crystal	symmetry	system	method	remark	result
rs-GaN with 8.33 cation% Mg and 4.17 cation% Nb	-	stress-free, one quasi-random Ga42Mg4Nb2N48 cell	PBEsol	not checked against measurements	a 4.245 Å
Mo(NH)F$_{6}$(ad) → Mo(NH)F$_{5}$(ad) + F(ad) on β-Mo$_{2}$N(001) (Mo/N-terminated)	-	-	r²SCAN+rVV10//rev-vdW-DF2	this method puts whole depositions too far uphill; may include the slab's own magnetism	surface reaction energy ΔE, each adsorbate in its own cell -1.39 eV
one Bi atom on free-standing graphene with a 21.8° tilt boundary of pentagons and heptagons	-	-	r²SCAN+rVV10	not checked against measurements; assumes that the spin changes freely	ΔE‡ for passage through the sheet, relative to the landing site 10.43 eV
antipolar orthorhombic Pbca Hf$_{0.5}$Zr$_{0.5}$O$_{2}$ with a silicon cation fraction of 6.25%	-	clamped to the polar phase's (001) plane at -3% biaxial strain, in its own lowest orientation, one quasi-random Hf15Zr15Si2O64 cell	r2SCAN	not checked against measurements	energy relative to the polar o-phase (Pca2_1) film -9.7 meV per formula unit
amorphous In-Ga-O with In:Ga = 2:1	-	O atom (bonded to 3 In and 1 Ga; 2.09 Å from the defect) at interstitial H (charge -1; as a hydroxyl; nearest metals In at 2.4 Å, In at 2.5 Å, In at 2.6 Å, Ga at 2.8 Å and In at 3.1 Å)	r2SCAN	such values missed their lab check; a learned potential made the glass; the structure isn't a minimum in HSE06; it may ionize in a larger cell; metals trap two of the electrons, and in HSE06 such forms are almost never as stable as charge +1	C_Q (e²qQ/h) of ¹⁷O 3.44 MHz; asymmetry parameter of the nuclear quadrupole interaction 0.42
Ti5Si3	P63/mcm	Ru migration by the interstitial mechanism	PBEsol on r²SCAN geometries	not checked against measurements	energy barrier for migration parallel to [001] 0.42 eV; 3D migration barrier 3.20 eV; highest saddle-point energy along the Ru diffusion path relative to bulk Ru 1.53 eV
H-passivated Si(111) with a single H on every outermost Si atom	-	reaction Si-H* + MgCp2 → Si-Mg(C5H5)* + CpH (ligand exchange on a hydrogen-ended surface), 1.15 nm² cell	transition-state theory on HSE06-D3(BJ)//r²SCAN+rVV10	not checked against measurements	lg(k/s⁻¹) for passage over the barrier from the adsorbed state at 100 °C -6.3; lg(k/s⁻¹) for passage over the barrier from the adsorbed state at 200 °C -2.3; lg(k/s⁻¹) for passage over the barrier from the adsorbed state at 300 °C 0.4; lg(k/s⁻¹) for passage over the barrier from the adsorbed state at 400 °C 2.3
the gas-phase silylation WF6 + SiH2Cl2 → W(SiHCl2)F5 + HF	-	-	r²SCAN-D4//ωB97X-D3(BJ)	not checked against measurements	298 K reaction enthalpy 173.4 kJ mol⁻¹
polar o-Hf$_{0.5}$Zr$_{0.5}$O$_{2}$ co-doped on the cation sublattice with Ga (12.5%) and Ta (12.5%)	-	stress-free, one quasi-random Hf12Zr12Ga4Ta4O64 cell	r²SCAN+rVV10	not checked against measurements	one third of the trace of the optical dielectric tensor 4.92
chlorine-covered silicon (001) 2×1 surface	-	neutral Te atom on Si's site, 2.36 nm² cell	HSE06-D3(BJ)//r²SCAN+rVV10	r2SCAN+rVV10 missed its lab check; includes a rearrangement of the surface; its electronic state is in doubt	segregation energy from layer 9 to the surface layer, negative if favorable -1.47 eV; segregation energy to the 3rd atomic layer from the 9th, under a dimer row (negative = energetically favored) -0.31 eV
WSi2	I4/mmm	dissolved Ta, rich limits set by the pure elements or spontaneous vacancies, ignoring other compounds	RPBE on r²SCAN geometries	the same calculation in r2SCAN missed its lab check; may not be converged with the cell's size; this route is in doubt	Q (V_W mechanism, equilibrium, W-rich, from the most stable site) 9.43 eV; equilibrium activation energy Q for diffusion via W vacancies in the Si-rich limit, measured from its lowest-energy site 8.52 eV
a-Al$_{2}$O$_{3}$ (7.2 F/nm²)	-	O atom (bonded to H and C, and to Al of the surface) of intact adsorbed MeOH, coverage 0.90 per nm²	HSE06 ΔSCF on r²SCAN+rVV10 geometries	not checked against measurements; one small patch, and a learned potential made the glass; the surface is metastable, as it has a lower form	O 1s core-electron binding energy shift (ΔCEBE) relative to O bonded to H and C in an isolated methanol molecule 2.36 eV
LaBr⁻ formation by electron attachment to gas-phase LaOBr with loss of a neutral oxygen atom	-	-	ωB97M-V//ωB97X-D3(BJ)	not checked against measurements	thermochemical threshold E$_{th}$(0 K) 6.73 eV
H$_{2}$O + Si(OH)$_{3}$(NHSiF$_{3}$) reaction yielding SiF$_{3}$(NH$_{2}$) + Si(OH)$_{4}$ in water	-	undissociated molecules at 1 mol/L in pure water, no explicit solvent	PBE0-D3(BJ)/SMD//B3LYP-D4	checked against only a few measurements	free-energy change ΔG from reactants to products at 25 °C -42.9 kJ mol⁻¹
(-111)-oriented monoclinic ZrO$_{2}$ after surface hydroxylation (4.5 × 10¹⁴ OH/cm² in bridging sites)	-	N atom (in C9H24HfN3; bonded to 2 C and Hf, and to Zr of the surface; one of 2 alike) of the adsorbed product of the step O-H* + Hf(NEtMe)4 → O-Hf(NEtMe)3* + HNEtMe, coverage 0.75 per nm²	PBEsol ΔSCF on r²SCAN+rVV10 geometries	not checked against measurements; the product may have lower forms	change in N 1s binding energy from its value for N bonded to 2 C and one Hf in tetrakis(ethylmethylamido)hafnium(IV) vapour -0.26 eV
the gas-phase reaction Al(CH2CHCH2)(C2H5)2 → AlH(CH2CHCH2)(C2H5) + C2H4	-	-	transition-state theory on CCSD(T)//PBE0-D3(BJ) with Lindemann falloff	the same calculation in ωB97M-V missed its lab check on main-group rates; a bond opens before this saddle, over an unknown barrier	log10 of the upper limit to the rate constant in s⁻¹ at 300 °C in 100 Pa of N$_{2}$ 0.5